First-principles data

Sc2Cu2In in P4/mbm
functional: PBEsol, harmonic
lowest Γ-point optical phonon frequency (PBEsol, negative if imaginary): 86 1/cm
highest Γ-point phonon frequency without LO-TO splitting (PBEsol): 247 1/cm
lowest cell-doubling zone-boundary phonon frequency from PBEsol (imaginary frequencies given as negative): -46 1/cm
largest imaginary phonon frequency from PBEsol (shown as negative, 0 if none): -46 1/cm
highest phonon frequency calculated with PBEsol: 249 1/cm

Co2P in Fm-3m
functional: PBEsol, harmonic
lowest Γ-point optical phonon frequency (PBEsol, negative if imaginary): 310 1/cm
highest Γ-point phonon frequency without LO-TO splitting (PBEsol): 418 1/cm
lowest cell-doubling zone-boundary phonon frequency from PBEsol (imaginary frequencies given as negative): 177 1/cm
largest imaginary phonon frequency from PBEsol (shown as negative, 0 if none): 0 1/cm
highest phonon frequency calculated with PBEsol: 443 1/cm
mean vibrational frequency calculated with the PBEsol functional: 290 1/cm